Compound  Space group  Case  Functional  Remark  ²⁵Mg NQCC [MHz]  net unpaired spin inside the atomic Voronoi polyhedron [electrons]
magnesium oxide (MgO)  #225  N_O defect, charge +2, spin 1/2, about C2v symmetry, nucleus: Mg with 6 O at 2.04 to 2.29 Å, 3.06 Å from the atom with the most spin, mean of 2 alike  DD-PBE0 on HSE06 geometries  this charge is never the stable one  6.08  0.005
alpha-quartz silica  #154  (Mg_Si–As_Si) defect complex, charge 0, spin 1/2, about C1 symmetry, nucleus: Mg with 4 O at 1.81 to 1.92 Å, part of the defect, 1.9 Å from the atom with the most spin  r2SCAN on HSE06 geometries  HSE06, which gave the structure, may spread the hole too far  -17.9  -0.007